According to rVV10, a freestanding sheet of ordered W0.25Mo0.75SeTe in Cm, #8 (layer count 2) (remark: doubtful) has a harmonic mean of the directional hole effective masses of 1.493 mₑ.

At the PBEsol+D3(BJ) level, BiKSe2 in R3m, #160 shows a harmonic mean of the directional hole effective masses of 1.235 mₑ.

At the vdW-DF2 level, TcRbCs2O4 in I-42m, #121 (remark: doubtful) shows a harmonic mean of the directional hole effective masses of 6.512 mₑ.

According to r2SCAN, BeZnGe2As4 in I-4 has a harmonic mean of the directional hole effective masses of 0.164 mₑ.

According to r2SCAN, ordered BeHg0.5Zn0.5Te2 in Cm, #8 has a harmonic mean of the directional hole effective masses of 0.301 mₑ.

At the PBEsol level, PbInClI2 in Cmcm, #63 shows a harmonic mean of the directional hole effective masses of 0.608 mₑ.

According to TM, K2MgGeSe4 in I-42m (remark: doubtful) has a harmonic mean of the directional hole effective masses of 1.280 mₑ.

At the HSE06+D3 level, Ca2SCl2 in P-3m1, #164 shows a harmonic mean of the directional hole effective masses of 1.002 mₑ.

According to mTASK, Al3GaSb2As2 in Amm2 has a harmonic mean of the directional hole effective masses of 0.301 mₑ.

At the TASK level, SbNS in P21/c, #14 (remark: doubtful) shows a harmonic mean of the directional hole effective masses of 0.423 mₑ.

According to r2SCAN, ordered Rb0.5Li0.5Br in P4/nmm, #129 (remark: doubtful) has a harmonic mean of the directional hole effective masses of 0.852 mₑ.

According to HSE06, Zn2CaRb2Se3S in Cm, #8 (remark: doubtful) has a harmonic mean of the directional hole effective masses of 0.797 mₑ.

At the r2SCAN level, TiHfCdO5 in Cmc21, #36 (remark: doubtful) shows a harmonic mean of the directional hole effective masses of 4.692 mₑ.

According to mBEEF, LaCaPTe in R3m, #160 has a harmonic mean of the directional hole effective masses of 0.445 mₑ.

At the HISS level, a freestanding sheet of CrLiBr4 in P2/m, #10 (layer count 3) (remark: doubtful) shows a harmonic mean of the directional hole effective masses of 0.964 mₑ.

According to SOGGA, RbSc5Te2Se6 in Cm has a harmonic mean of the directional hole effective masses of 0.271 mₑ.